Calculated properties

[DFT-r2SCAN] orthorhombic Au6Ag2Ge (010) in Cmmm, 14.1 Å thick layer: work function φ = 4.93 eV
[r2SCAN+D3(BJ)] ScPdAuAg in I-4m2, (100) surface, 6.0 Å film: work function φ = 4.14 eV
[DFT (LDA)] tetragonal TiNiSi2 (101) in P4/nmm, 9.8 Å thick layer: work function φ = 5.02 eV
[HISS] monoclinic Ta7Se12 in C2/m, nanosheet, 2-layer slab: work function φ = 5.76 eV
[DFT-PBEsol] PtTeSe4, substitutional Li on the Pt site in a sheet, 25% Li substitution: work function φ = 5.35 eV
[DFT-HSE06] Cu4Al in I4/m, (100) surface, 8.6 Å film: work function φ = 4.20 eV
[DFT-HSE06] tetragonal MoRu3Si2 (110) in P4/mmm, 8.1 Å thick layer: work function φ = 4.76 eV
[DFT-HSE06] tetragonal Hf5Ru4In (110) in P4/mmm, 9.0 Å thick layer: work function φ = 4.37 eV